First-principles data

a single Zr adatom at an A step (with a square microfacet) of Os(0001) was studied in r²SCAN+rVV10, where its distance to the nearest Os atom at the step's foot equals 2.67 Å, its adatom Bader charge at the step's foot equals 1.47 e and its magnitude of the Hirshfeld-partitioned spin moment at the step foot equals 0.00 μB.